Nb2O5 in Pmmn by SevenNet-l3i5 (machine-learned potential) → energy relative to the I4/mmm phase -106.8 meV/atom
Ta2O5 in Pbam by PW91 (remark: doubtful: it includes the strain energy of another functional's geometry) → energy relative to the I4/mmm phase -54.16 meV/atom